First-principles data

| crystal | space group | system | functional | theoretical band gap [eV] | experiment |
|---|---|---|---|---|---|
| CdCu2GeS4 | I-4, #82 | on the lattice of Cu2ZnGeS4 | vdW-DF-cx | 0.72 | unstrained CdCu2GeS4 (orthorhombic, Pmn21): band gap = 2.05 eV |
| Al3NPAs | P3m1, #156 | +1% biaxial strain in the (11-20) plane, other dimensions held | DFT (LDA) | 0.00 | - |